Calculated properties

formula  symmetry  system  method  remark  theoretical energy gap [eV]
orthorhombic Cu2SnTe3  #44  under biaxial strain of +1.6% in the (001) plane  HSE06  doubtful  0.2
monoclinic MgCu2SiTe3Se  #8  -  HSE06  -  1.7
B11 TiAu  P4/nmm  +2.4% uniaxial strain along [001], other dimensions held  HSE06  -  0.0
monoclinic C4Nb5Mo3  #8  -  PBEsol  -  0.0